First-principles data

We ran LDA on SbSO in I4/mmm (fixed BiSO cell) and found that its D(E) averaged from about 0.2 eV below to about 0.2 eV above EF is 0.165 states/eV per atom.